Computed values

When CdTe (F-43m) at a substitutional Cl doping level of 2.3×10²⁰ cm⁻³ (Te-site dopant fraction x = 1.56%) (periodic array of neutral dopants, at the undoped r2SCAN+rVV10 lattice) is calculated with r2SCAN (remark: the same calculation in HSE06 missed its lab check), the spin-orbit-induced relative change in m*_opt of the undoped host at equivalent rigid-band electron doping is 1 %.

When MgZnO2 (Pmc21) with In on 6.25% of the Zn sites (1.3×10²¹ cm⁻³) (ordered alloy, periodic array of neutral dopants, at the undoped r2SCAN lattice) is calculated with r2SCAN (remark: the same calculation in HSE06 missed its lab check), the spin-orbit-induced relative change in m*_opt of the undoped host at equivalent rigid-band electron doping is 0.0 %.

We ran r2SCAN on ZnSe (F-43m) at a substitutional Br doping level of 3.4×10²⁰ cm⁻³ (Se-site dopant fraction x = 1.56%) (periodic array of neutral dopants, at the undoped r2SCAN lattice) (remark: the same calculation in HSE06 missed its lab check) and found that its spin-orbit-induced relative change in m*_opt of the undoped host at equivalent rigid-band electron doping is 0.0 %.

When cubic SrTiO3 (Pm-3m) with F on 4.17% of the O sites (2.1×10²¹ cm⁻³) (periodic array of neutral dopants, at the undoped r2SCAN lattice) is calculated with r2SCAN (remark: the same calculation in HSE06 missed its lab check; forms that distort the whole host were lower), the spin-orbit-induced relative change in m*_opt of the undoped host at equivalent rigid-band electron doping is 0.0 %.

We ran r2SCAN on W-substituted cubic SrTiO3 (Pm-3m) ([W] = 6.2×10²⁰ cm⁻³, 3.7% of Ti sites) (periodic array of neutral dopants, at the undoped r2SCAN lattice) (remark: the same calculation in HSE06 missed its lab check) and found that its spin-orbit-induced relative change in m*_opt of the undoped host at equivalent rigid-band electron doping is 1 %.

We ran r2SCAN on ZnSe (F-43m) at a substitutional I doping level of 3.4×10²⁰ cm⁻³ (Se-site dopant fraction x = 1.56%) (periodic array of neutral dopants, at the undoped r2SCAN lattice) (remark: the same calculation in HSE06 missed its lab check) and found that its spin-orbit-induced relative change in m*_opt of the undoped host at equivalent rigid-band electron doping is 0.0 %.

When 2H-stacked WSe2 (P63/mmc) in which chlorine substitutes for 2.08% of the selenium atoms (impurity density 6.7×10²⁰ cm⁻³) (bulk layered crystal, periodic array of neutral dopants, at the undoped r2SCAN+rVV10 lattice) is calculated with r2SCAN on r2SCAN+rVV10 geometries (remark: the same calculation in HSE06 missed its lab check), the spin-orbit-induced relative change in m*_opt of the undoped host at equivalent rigid-band electron doping is 4 %.

When P42/mnm SnO2 with [I_O] = 1.1×10²¹ cm⁻³ (2.08% of O sites) (periodic array of neutral dopants, at the undoped r2SCAN lattice, site symmetry m) is calculated with r2SCAN (remark: the same calculation in HSE06 missed its lab check; another form is close in energy, and other methods may prefer it), the spin-orbit-induced relative change in m*_opt of the undoped host at equivalent rigid-band electron doping is 0.0 %.

We ran r2SCAN on anatase TiO2 (I41/amd) doped with Ta on 3.12% of the Ti sites (9.1×10²⁰ cm⁻³) (periodic array of neutral dopants, at the undoped r2SCAN lattice) (remark: the same calculation in HSE06 missed its lab check) and found that its spin-orbit-induced relative change in m*_opt of the undoped host at equivalent rigid-band electron doping is 0.0 %.